ωB97M-V//r2SCAN+rVV10 gives the reaction O-MoOCl3* + H2S → O-MoOCl2(SH)* + HCl (co-reactant's ligand exchange; following O-H* + MoOCl4 → O-MoOCl3* + HCl; the grafted Mo is bonded to one O of the surface) on α-cristobalite SiO2(101) with single silanols (one OH per surface Si) at 4.9 per nm² (1.63 nm² cell) (remark: not checked against measurements) an energy of adsorption before reaction, with negative values for bound states of -0.41 eV, a ΔE_rxn from the separated reactants to the separated products of 0.20 eV, a ΔE_rxn from the separated reactants to the separated products, at the most favourable site found of 0.18 eV, a reaction energy from separated reactants to adsorbed products, before desorption of 0.06 eV and a product desorption energy of 0.15 eV.